Simulation summary

SOGGA gives tulameenite (FePt2Cu) a net magnetization of 0.85 μB/atom.
r²SCAN predicts that HfRuCoAl (F-43m) (on the lattice of HfRuIrAl) has a net magnetization of 0.00 μB/atom.